Simulation summary

When Ta<sub>3</sub>Ir<sub>2</sub>B<sub>6</sub> (Amm2) (treated as non-magnetic) is calculated with DFT-PBE, the density is 14.44 g/cm³, the cohesive energy is 7.52 eV/atom and the states at Fermi level is 0.37 per eV per atom.
We ran DFT-r2SCAN on Ba2MgO3 (Cmc21) and found that its density is 5.12 g/cm³ and its cohesive energy is 5.14 eV/atom.
When Sr<sub>2</sub>CuCoO<sub>4</sub> (Pmmm) is calculated with DFT-r2SCAN, the density is 5.65 g/cm³, the energy above competing phases is 84 meV/atom and the cohesive energy is 4.93 eV/atom.
We ran DFT-r2SCAN on Mn2Be2Al (I4/mmm) and found that its density is 4.16 g/cm³, its cohesive energy is 3.38 eV/atom and its states at Fermi level is 0.382 per eV per atom.